Calculated properties

a germanium diiodide/molybdenum trioxide van der Waals heterostructure was studied in HSE06 with r2SCAN's spin-orbit shift (remark: unreliable, as it has next to no gap), where its theoretical energy gap of MoO₃ equals 3.04 eV and its theoretical energy gap of GeI₂ equals 2.66 eV.
Within r2SCAN+rVV10 with HSE06 band edges, rhombohedral PtCoO₂(011̄2)/tetragonal tin dioxide (110), lattice match 3 (remark: this method failed a lab check: a barrier's change between two metals on one substrate) is found to have an n-type barrier height of -0.0923 eV and a p-type barrier height of 2.95 eV.
F-43m SiGe(110) on Pbca PdSe2(001) was studied in r2SCAN+rVV10, where its interfacial work of separation equals 0.812 J m⁻², its closest atomic contact across the interface equals 2.39 Å and its interface dipole potential equals -0.0580 eV.
hexagonal zinc oxide (112̄0) on tetragonal zirconia(100), lattice match 2 was studied in r2SCAN+rVV10, where its interfacial work of separation equals 1.35 J m⁻², its closest atomic contact across the interface equals 1.87 Å and its interface dipole potential equals 1.09 eV.
Fm-3m NaCl(100) on P4/nmm LaOBr(001) was studied in r2SCAN+rVV10 with HSE06 band edges, where its valence band step from LaOBr to NaCl equals 0.189 eV and its conduction band step from LaOBr to NaCl equals 1.85 eV.
cubic sodium chloride (100) on silica(001) (P4₁2₁2) was studied in r2SCAN+rVV10, where its closest atomic contact across the interface equals 2.05 Å.
Within r2SCAN+rVV10, Fm-3m Xe(100) on P-4m2 InGaSb2(100) [zincblende (110)] is found to have an interfacial work of separation of 0.139 J m⁻², a closest atomic contact across the interface of 4.12 Å and an interface dipole potential of -0.238 eV.
Fm-3m Au(100) on Fm-3m BaS(100) was studied in r2SCAN+rVV10 (remark: this method failed a lab check: work of separation), where its interfacial work of separation equals 0.886 J m⁻².
tetragonal tantalum tetratelluride (100)/cubic sodium chloride (110) was studied in r2SCAN+rVV10 with HSE06 band edges (remark: this method failed a lab check: a barrier's change between two metals on one substrate), where its n-type barrier height equals 3.60 eV and its p-type barrier height equals 3.08 eV.
Within r2SCAN+rVV10, R-3m B6P(10-11) on Imma Zn2SnO4(010) [spinel (110)] is found to have an interfacial work of separation of 3.34 J m⁻², a closest atomic contact across the interface of 1.46 Å and an interface dipole potential of 1.92 eV.
Fd-3m C(111) on R-3 Te4O9(0001) was studied in r2SCAN+rVV10, where its closest atomic contact across the interface equals 1.38 Å.
tetragonal iron palladium (100)/cubic strontium oxide (100), lattice match 2 was studied in r2SCAN+rVV10 with HSE06 band edges (remark: this method failed a lab check: a barrier's change between two metals on one substrate), where its n-type barrier height equals 1.85 eV and its p-type barrier height equals 2.93 eV.